First-principles data

At the r²SCAN level, triclinic yttrium pyrogermanate [P$\bar{1}$] shows a m$_{h}$* (∥ a) of 3.8 m₀.

At the r²SCAN level, rhombohedral barium hexafluorogermanate [R$\bar{3}$m] shows an effective mass of holes in the a–b plane of 5.3 m₀ and a hole eff. mass (c direction) of 3.9 m₀.

According to r²SCAN+rVV10, tetragonal Au1 In2 Li1 Te4 [I$\bar{4}$2m] has an effective mass of holes in the a–b plane of 0.49 m₀ and a hole eff. mass (c direction) of 0.58 m₀.

At the r²SCAN level, orthorhombic potassium octahydrotriborate [Cmcm] shows a m$_{h}$* (∥ a) of 1.4 m₀, a hole eff. mass (c direction) of 1.5 m₀ and a hole eff. mass (b direction) of 5.5 m₀.

At the r²SCAN level, LaMg3P3 [P63/mmc] shows an effective mass of holes in the a–b plane of 1.2 m₀ and a hole eff. mass (c direction) of 3.0 m₀.

At the r²SCAN level, tetragonal Na6 O5 Po1 [I4mm] shows an effective mass of holes in the a–b plane of 1.5 m₀ and a hole eff. mass (c direction) of 2.1 m₀.

At the r²SCAN level, LiCu3O2 [Ibam] shows a hole eff. mass (c direction) of 0.53 m₀, a m$_{h}$* (∥ a) of 1.7 m₀ and a hole eff. mass (b direction) of 5.7 m₀.

At the r²SCAN+rVV10 level, triclinic Cl8 Ru1 S3 [P$\bar{1}$] shows an effective hole mass along a direction tilted 9° from the c axis of 10 m₀ and a hole effective mass at 16° from the normal to the ac plane of 44 m₀.

According to r²SCAN+rVV10, Na2AgU2Se6 [C2/m] has a hole eff. mass (b direction) of 0.54 m₀ and a m$_{h}$* (∥ a) of 3.7 m₀.

At the r²SCAN+rVV10 level, C14H8S2 [P21/c] shows a hole eff. mass (b direction) of 3.0 m₀, a hole effective mass at 5° from the normal to the bc plane of 14 m₀ and an effective hole mass along a direction tilted 5° from the c axis of 49 m₀.

At the r²SCAN+rVV10 level, triclinic C$_{11}$H$_{9}$BrN$_{2}$O$_{2}$ [P$\bar{1}$] shows a m*$_{h}$ (25° off [101]) of 3.0 m₀, a m*$_{h}$ (28° off [11$\bar{1}$]) of 7.9 m₀ and a hole effective mass at 16° from the b axis of 17 m₀.

At the r²SCAN level, GdTbCu2O2Te2 [P4mm] shows an effective mass of holes in the a–b plane of 0.38 m₀ and a hole eff. mass (c direction) of 2.3 m₀.

At the r²SCAN+U level, Cu2FeO2(BO3) [P21/c] shows a m*$_{h}$ (9° off [10$\bar{1}$]) of 1.9 m₀, a hole effective mass at 26° from the normal to the bc plane of 2.1 m₀ and a hole eff. mass (b direction) of 3.4 m₀.

At the r²SCAN+rVV10 level, C10H22Cl2CuN2 [C2] shows a hole eff. mass (b direction) of 5.4 m₀.

According to r²SCAN, rhombohedral F6 Fr1 Ta1 [R$\bar{3}$] has an effective mass of holes in the a–b plane of 16 m₀ and a hole eff. mass (c direction) of 23 m₀.

At the r²SCAN+rVV10 level, K2Zn2MnTe4 [C2/m] shows a hole eff. mass (b direction) of 0.20 m₀ and a m*$_{h}$ (25° off [101]) of 41 m₀.

At the r²SCAN level, monoclinic Cu4 Rb2 S9 Y4 [C2/m] shows a hole eff. mass (b direction) of 0.82 m₀, a hole band mass in a direction inclined at 12° to [100] of 2.0 m₀ and a hole effective mass at 12° from the c* axis of 2.7 m₀.

According to r²SCAN, trigonal Cr2 O8 Rb1 Tl1 [P$\bar{3}$] has an effective mass of holes in the a–b plane of 4.0 m₀ and a hole eff. mass (c direction) of 4.7 m₀.

According to r²SCAN+rVV10, rhombohedral Br8 In3 Mg1 Na3 [R$\bar{3}$m] has an effective mass of holes in the a–b plane of 2.5 m₀ and a hole eff. mass (c direction) of 0.32 m₀.

At the r²SCAN+U+rVV10 level, trigonal Br9 Cr2 Cs3 Na1 [P$\bar{3}$m1] shows an effective mass of holes in the a–b plane of 2.1 m₀ and a hole eff. mass (c direction) of 2.9 m₀.

According to r²SCAN+rVV10, Tl2CeBiS4 [P2/m] has a hole eff. mass (b direction) of 48 m₀.

According to r²SCAN, orthorhombic As1 Fe1 P1 [Pmn2$_{1}$] has a hole eff. mass (b direction) of 1.7 m₀, a hole eff. mass (c direction) of 1.8 m₀ and a m$_{h}$* (∥ a) of 2.6 m₀.

According to r²SCAN, monoclinic Ba2 Ca1 Cu1 F14 Sb2 [C2/c] has a hole eff. mass (b direction) of 3.6 m₀ and a hole band mass in a direction inclined at 2° to [100] of 9.7 m₀.

At the r²SCAN+rVV10 level, tetragonal C$_{12}$H$_{16}$AgBF$_{4}$N$_{4}$O$_{2}$ [P$\bar{4}$] shows an effective mass of holes in the a–b plane of 4.9 m₀ and a hole eff. mass (c direction) of 9.2 m₀.

At the r²SCAN+rVV10 level, monoclinic C$_{14}$H$_{7}$N$_{3}$O$_{6}$ [P2/c] shows a hole band mass in a direction inclined at 4° to [100] of 1.4 m₀ and a hole effective mass at 4° from the c* axis of 7.9 m₀.

According to r²SCAN+U, FeAlF6 [R-3] has an effective mass of holes in the a–b plane of 38 m₀.

At the r²SCAN+rVV10 level, trigonal Br6 Na1 Np1 Pb1 [P$\bar{3}$1c] shows a hole eff. mass (c direction) of 21 m₀.

According to r²SCAN+U, orthorhombic Ba1 O3 V1 [C222$_{1}$] has a hole eff. mass (b direction) of 2.3 m₀, a hole eff. mass (c direction) of 3.5 m₀ and a m$_{h}$* (∥ a) of 4.6 m₀.

At the r²SCAN+U level, monoclinic K1 Mn1 O8 W2 [C2/m] shows a m$_{h}$* (∥ a) of 3.1 m₀ and a hole eff. mass (b direction) of 9.2 m₀.

At the r²SCAN level, rhombohedral Cs1 O6 Te2 [R$\bar{3}$m] shows an effective mass of holes in the a–b plane of 3.0 m₀ and a hole eff. mass (c direction) of 0.29 m₀.

According to r²SCAN+rVV10, KTlPuBr6 [P-31c] has an effective mass of holes in the a–b plane of 1.2 m₀ and a hole eff. mass (c direction) of 1.4 m₀.

According to r²SCAN, CdAl4P4Se [R3m] has an effective mass of holes in the a–b plane of 0.81 m₀ and a hole eff. mass (c direction) of 14 m₀.